rutile TiO2 in P42/mnm, #136, chromium-for-titanium substitution, charge 0, spin 1, about C2 symmetry, nucleus: Ti with 6 O at 1.90 to 2.01 Å, 2.93 Å from the atom with the most spin, mean of 2 alike; HSE (remark: not checked against measurements); CQ(⁴⁷Ti) -20.6 MHz; quadrupolar asymmetry parameter ηQ 0.11